| Compound | Symmetry | Case | Method | Result |
|---|---|---|---|---|
| Ba5Bi2O10 | Cc | - | DFT (r2SCAN) | vibrational free energy (50 K) 44 meV/atom; vibrational free energy (100 K) 40 meV/atom; vibrational free energy (200 K) 23 meV/atom; vibrational free energy (298 K) -4 meV/atom; vibrational free energy (600 K) -125 meV/atom; vibrational free energy (1000 K) -344 meV/atom |
| Ba2La2NiTe2O12 | R-3 | at 300 K | r²SCAN+U | lattice thermal conductivity within one 100 nm grain (a) 2.2 W/(m K); lattice thermal conductivity within one 100 nm grain (b) 2.2 W/(m K); lattice thermal conductivity within one 100 nm grain (c) 1.8 W/(m K) |
| orthorhombic MgZn₂S₃ | Imm2 | - | DFT (r2SCAN) | largest shear thickness coupling k2 1.6 %; largest clamped film e31f 0.21 C/m²; largest harvesting figure 0.6 GPa |
| BaSr3Si2 | Pmc21 | - | DFT (r2SCAN) | rms displacement at 298 K (Ba, a) 0.139 Å; rms displacement at 298 K (Ba, b) 0.131 Å; rms displacement at 298 K (Ba, c) 0.124 Å; rms displacement at 298 K (Sr, a) 0.132 Å; rms displacement at 298 K (Sr, b) 0.123 Å; rms displacement at 298 K (Sr, c) 0.135 Å |